compound  system  theory  tensile stress at 18% strain [GPa]  tensile stress at 21% strain [GPa]  tensile stress at 24% strain [GPa]  tensile stress at 24.75% strain [GPa]  tensile stress at 25.5% strain [GPa]  tensile stress at 27% strain [GPa]
defect-free fcc Cu  pulled normal to (221) at 0 K with the lateral lattice held and no shear, in its smallest cell, which allows no slip, tension positive  RPBE  16.9  17.3  17.5  17.5  17.5  17.4